{"compound": "O vacancy near the SiO2/4H-SiC(1-100) interface", "system": "within a-SiO2, 0.4 Å beyond interface 1, first shell of 2 Si", "method": "HSE06", "remark": "one site in one model; one charge is only metastable; its rebonding leaves an atom further out short of a bond; involves a charge that breaks a bond of the interface's own; this method missed its lab check", "-1/-2 CTL referenced to the 4H-SiC VBM [eV]": 3.24, "energy of the 4H-SiC CBM above the -1/-2 transition level [eV]": -0.11, "-1/-2 CTL referenced to the VBM of amorphous SiO2 [eV]": 5.40, "E_CBM(a-SiO2) − ε(-1/-2) [eV]": 2.07}